Calculated properties

WCrCN (space group I4̄m2) (at 2 gigapascals) was studied in PBEsol, where its unit cell dimension a equals 4.202 Å, its lattice constant c equals 8.446 Å, its ρ_calc equals 11.66 g/cm³, its average nearest-neighbour interatomic distance equals 2.060 Å, its shortest C–X distance (X in the first shell) equals 2.046 Å and its longest C bond length in the first coordination shell equals 2.177 Å.